Computed values

Calculations on a Zn atom (bonded to 4 O at 1.94 to 2.14 Å) in a-InGaZnO4 (low density, 5.53 g/cc) (defect-free, quenched sample 5) with LAK on r²SCAN geometries (remark: such values missed their lab check; a learned potential made the glass) yield a C_Q (e²qQ/h) of ⁶⁷Zn of -19.5 MHz.